DFT results

Q: What does HSE06 on r²SCAN geometries give for a Ga atom (bonded to 5 O; 3.85 Å from the defect) at an O vacancy holding two H (charge 0; as two H on metals; the missing O was bonded to 3 In and 1 Zn; nearest metals Zn at 1.9 Å, In at 2.2 Å, In at 2.2 Å, In at 2.3 Å and Zn at 3.0 Å) in InGaZnO4 with an amorphous structure (remark: such values missed their lab check; a learned potential made the glass)?
A: The nuclear quadrupole coupling constant C_Q of ⁷¹Ga is 10.4 MHz.